{"formula": "amorphous InGaZnO₄", "case": "O atom (neighbours Ga at 1.93 Å (which has 5 O), Ga at 2.09 Å (5 O), In at 2.14 Å (5 O); H at 1.77 Å; 1.78 Å from the defect) at an O vacancy holding one H (charge 0; as H on metal; the missing O was bonded to 1 In, 1 Ga and 1 Zn; nearest metals Ga at 1.6 Å, In at 1.8 Å, Ga at 2.6 Å, Ga at 3.5 Å and Ga at 3.6 Å)", "xc": "r2SCAN meta-GGA", "remark": "not checked against measurements; a learned potential made the glass; the structure isn't a minimum in HSE06; this form is never the stable one in HSE06", "isotropic ¹⁷O hyperfine coupling [MHz]": -35.9, "principal ¹⁷O hyperfine value (smallest in size) [MHz]": -24.7, "principal ¹⁷O hyperfine value (middle in size) [MHz]": -24.9, "principal ¹⁷O hyperfine value (largest in size) [MHz]": -58.1}